Computed values

Cr2Rh (Fd-3m) by MS0 → density of electronic states g(E) within roughly 0.4 eV on either side of the Fermi level 0.743 states/eV per atom